First-principles data

crystalline WZrC₂ deposited on amorphous HfO₂; DFT (r2SCAN) (remark: a learned potential made the glass; this method failed its lab check); effective work function of the metal on the dielectric: 4.090 eV